Q: What does HSE06 give for a (100)-oriented film of Br5Na2Tl3 (around 13 Å in thickness, indices relative to the ordered structure's axes, outermost Tl exchanged for Cs)?
A: The calculated smallest direct gap is 3.933 eV.